Computed values

| compound | symmetry | case | lab value | functional | result |
|---|---|---|---|---|---|
| NaBaCdSb | P4/nmm | - | - | DFT (PBEsol) | G_VRH 6.94 GPa; Young's modulus (Voigt–Reuss–Hill average) 19.03 GPa; c11 38.90 GPa; c12 13.27 GPa; c13 20.66 GPa; c33 34.87 GPa |
| Cs2RbTl3I6 | C2/m | - | - | PET-OMAD-S (machine-learned potential) | G_VRH 5.60 GPa; Young's modulus (Voigt–Reuss–Hill average) 14.77 GPa; Poisson's ratio (Voigt–Reuss–Hill average) 0.320; longitudinal sound velocity vl (polycrystalline) 2.025 km s⁻¹; vt (polycrystal) 1.043 km s⁻¹; θD^el 96.76 K |
| calcium orthosilicate (Ca2SiO4) | I4/mmm | under 16 GPa pressure | Ca2SiO4 (phase not stated) at ambient pressure: Young's modulus 140 GPa | PET-MAD-S 1.6 (machine-learned potential) | G_VRH 133.9 GPa; Young's modulus (Voigt–Reuss–Hill average) 338.4 GPa; c11 406.2 GPa; c12 143.9 GPa; c13 149.7 GPa; c33 451.5 GPa |
| YCuTe2 | C2/m | - | - | DFT (PBEsol) | G_VRH 24.73 GPa; Young's modulus (Voigt–Reuss–Hill average) 63.49 GPa; Poisson's ratio (Voigt–Reuss–Hill average) 0.284; longitudinal sound velocity vl (polycrystalline) 3.567 km s⁻¹; vt (polycrystal) 1.960 km s⁻¹ |
| KHgF3 | Pm-3m | - | - | DFT (r2SCAN) | G_VRH 13.61 GPa; Young's modulus (Voigt–Reuss–Hill average) 37.97 GPa; c11 103.9 GPa; c12 38.38 GPa; c44 6.84 GPa |
| NaLaZr2O6 | Pmn21 | - | - | MACE-MPA-0 (machine-learned potential) | G_VRH 69.17 GPa; Young's modulus (Voigt–Reuss–Hill average) 177.7 GPa; energy difference ΔE with respect to the R3 phase -15.51 meV/atom; Poisson's ratio (Voigt–Reuss–Hill average) 0.285; longitudinal sound velocity vl (polycrystalline) 6.598 km s⁻¹; vt (polycrystal) 3.620 km s⁻¹ |
| Sr2PdGa3 | P63/mmc | - | - | PET-MAD-S 1.6 (machine-learned potential) | G_VRH 33.21 GPa; Young's modulus (Voigt–Reuss–Hill average) 82.13 GPa; energy difference ΔE with respect to the P-6m2 phase 71.20 meV/atom; Poisson's ratio (Voigt–Reuss–Hill average) 0.236; longitudinal sound velocity vl (polycrystalline) 3.935 km s⁻¹; vt (polycrystal) 2.311 km s⁻¹ |
| CsCuGeF6 | P312 | - | - | PET-MAD-S 1.6 (machine-learned potential) | G_VRH 5.29 GPa; Young's modulus (Voigt–Reuss–Hill average) 15.01 GPa; c11 44.03 GPa; c12 37.56 GPa; c13 21.06 GPa; c33 39.11 GPa |